Crystal; System; Theory; Remark; DOS within ~0.2 eV of EF [states/eV per atom]
brucite-type H2CoO2; (0001) biaxial strain, ε = -1.5%; rev-vdW-DF2; doubtful: the average over energy may be far from the value at the Fermi level itself, and can even change the other way; 0.839